formula & space group & method & result & observed \\
\hline
YSb3 & Pmm2 & r2SCAN+rVV10 & ε$_{2}$ at 0.5 eV excluding the intraband (Drude) term 57; ε$_{2}$ at 0.75 eV excluding the intraband (Drude) term 48; ε$_{2}$ at 1 eV excluding the intraband (Drude) term 41; ε$_{2}$ at 1.25 eV excluding the intraband (Drude) term 29; ε$_{2}$ at 1.5 eV excluding the intraband (Drude) term 24; ε$_{2}$ at 2 eV excluding the intraband (Drude) term 28 & - \\
Rh$_{2}$AuIn$_{2}$ & P4/mbm & r2SCAN & distance between the nearest rhodium and indium atoms 2.64 Å; distance between the nearest rhodium and gold atoms 2.88 Å & - \\
AgBSe$_{2}$ & P2$_{1}$ & r2SCAN shifted to the HSE06 gap & theoretical energy difference ΔE (absorption onset minus band gap) 0.46 eV; direct absorption onset at α = 10 μm⁻¹ 2.50 eV; absorption coefficient at 589 nm from direct transitions 7.5 per μm; ideal solar cell efficiency for a 0.5 μm thick absorber with direct absorption only 16.6 % & - \\
BaAg(SO$_{4}$)$_{2}$ & C2/m & r2SCAN & energy offset ΔE to the next same-spin valence band 0.13 eV & - \\
InSb$_{3}$Se$_{6}$ & P2$_{1}$/m & r2SCAN with spin–orbit coupling & spin splitting ΔE$_{VB}$ 0.00 meV; valence-band spin-splitting coefficient α 0.00 eV Å; conduction-band spin splitting Δ$_{c}$ 0.00 meV; conduction-band spin-splitting coefficient α 0.00 eV Å & - \\
smithite (AgAsS$_{2}$) & C2/c & r2SCAN & electron effective mass along a direction 2° from [001] 1.1 mₑ; electron mass in a direction 2° away from the perpendicular to the b–c plane 1.9 mₑ; electron effective mass along the b axis 2.2 mₑ & - \\
14H-SiC & - & r2SCAN & B/G 1.12; longitudinal elastic wave velocity (v$_{l}$) 12.4 km s⁻¹; transverse elastic wave velocity v$_{t}$ 7.93 km s⁻¹; mean sound speed 8.72 km s⁻¹; Θ$_{D}$ 1192 K; theoretical minimum κ$_{L}$ 3.3 W/m-K & SiC (3C, F-43m): Debye temperature = 1200 K (quoted as acoustic-phonon Debye temperature, approximate); SiC (phase not stated): longitudinal speed of sound = 11.94 km/s (typical polycrystalline ceramic, density 3.16 g/cm3), transverse speed of sound = 7.2 km/s (ceramic, armour-grade tile, density 3.155 g/cm3, ultrasonic) \\
ScPtZnAl & F$\bar{4}$3m & r2SCAN & Re ε$_{r}$ at 633 nm wavelength -6.4; imaginary part of the dielectric function at 633 nm 15 & - \\
BaCuV2O7 & Pnma & HSE06 & magnitude of the largest Cu magnetic moment within atomic spheres 0.77 Bohr magnetons & - \\
C$_{9}$H$_{8}$N$_{4}$ & P4$_{2}$/n & HSE06 & theoretical direct band gap 7.38 eV; theoretical fundamental gap including spin–orbit effects 7.37 eV & - \\
Rb$_{2}$OsO$_{3}$ & P6$_{3}$/m & r2SCAN+rVV10 & Rb 4p orbital occupancy per atom 6.0; occupied Rb 4p band centre relative to the VBM -10.97 eV; Os 5d orbital occupancy per atom 5.7; occupied Os 5d band centre relative to the VBM -3.75 eV; O 2p orbital occupancy per atom 4.9; occupied O 2p band centre relative to the VBM -4.27 eV & - \\
InCrSbF6 & P1 & r2SCAN+U+rVV10 & magnetic moment per atom 0.44 μB per atom & - \\
YPdAuIn & F$\bar{4}$3m & r2SCAN & theoretical VBM–CBM gap 0.00 eV & - \\
FeInF3 & I4/mcm & r2SCAN+U & energy above the convex hull 70 meV/atom; ρ$_{calc}$ 5.16 g/cm³ & - \\
YNi2RhB & P4/mmm & r2SCAN & volume 13.4 Å³ per atom & - \\
Be$_{3}$Fe$_{4}$Si$_{3}$O$_{12}$Se & P2 & r2SCAN+U & distance between the nearest beryllium and oxygen atoms 1.62 Å; distance between the nearest silicon and oxygen atoms 1.63 Å; distance between the nearest iron and oxygen atoms 2.01 Å; distance between the nearest iron and selenium atoms 2.50 Å & - \\